Calculated properties

r2SCAN meta-GGA predicts that tetragonal strontium palladium tin silicide (SrPd2SnSi) [P4/nmm, no. 129] has a Drude plasma frequency in the a direction of 5.5 eV and a ħω_p,c of 2.7 eV.
r2SCAN meta-GGA predicts that L12 ZrPt3 has a plasma frequency ω_p of 2.3 eV, a root-mean-square Fermi velocity of 0.53 ×10⁶ m/s, a logarithmic average phonon frequency ω_log of 14 meV, a ħω̄_2 of 17 meV, a λ⟨ω²⟩ of 18 meV² and a median phonon energy weighted by α²F(ω)/ω of 17 meV.
r2SCAN meta-GGA predicts that tetragonal thorium ruthenium silicide (ThRuSi3) [I4mm, no. 107] has a plasma frequency ω_p of 3.7 eV, a root-mean-square Fermi velocity of 0.54 ×10⁶ m/s, a N_↑(E_F) + N_↓(E_F) of 0.32 per eV per atom, a dimensionless electron–phonon coupling (EPC) strength λ of 0.37, a transport e-ph coupling strength (λ_tr) of 0.35 and a phonon energy at 50% of the integrated transport EPC strength λ_tr of 19 meV.
r2SCAN meta-GGA gives tetragonal niobium cobalt silicide (Nb4CoSi) [P4/mcc, no. 124] a plasma frequency ω_p of 2.7 eV, a root-mean-square Fermi velocity of 0.22 ×10⁶ m/s, a logarithmic average phonon frequency ω_log of 19 meV, a ħω̄_2 of 22 meV, a λ⟨ω²⟩ of 340 meV² and a median phonon energy weighted by α²F(ω)/ω of 18 meV.
r2SCAN meta-GGA gives hexagonal TbCd3 intermetallic [P63/mmc, no. 194] a plasma frequency ω_p of 4.3 eV, a root-mean-square Fermi velocity of 0.59 ×10⁶ m/s, a N_↑(E_F) + N_↓(E_F) of 0.47 per eV per atom, a dimensionless electron–phonon coupling (EPC) strength λ of 0.42, a transport e-ph coupling strength (λ_tr) of 0.44 and a phonon energy at 50% of the integrated transport EPC strength λ_tr of 9.2 meV.
r2SCAN meta-GGA predicts that tetragonal zirconium tantalum nitride (ZrTa2N) [P4/nmm, no. 129] has a Drude plasma frequency in the a direction of 5.0 eV and a ħω_p,c of 3.9 eV.
r2SCAN meta-GGA gives tetragonal tantalum germanide (Ta2Ge) [I4/mcm, no. 140] a plasma frequency ω_p of 3.8 eV, a root-mean-square Fermi velocity of 0.40 ×10⁶ m/s, a logarithmic average phonon frequency ω_log of 12 meV, a ħω̄_2 of 15 meV, a λ⟨ω²⟩ of 150 meV² and a median phonon energy weighted by α²F(ω)/ω of 12 meV.
r2SCAN meta-GGA predicts that Ho2RhSi3 [P63/mmc] has a Drude plasma frequency in the a direction of 2.8 eV and a ħω_p,c of 3.0 eV.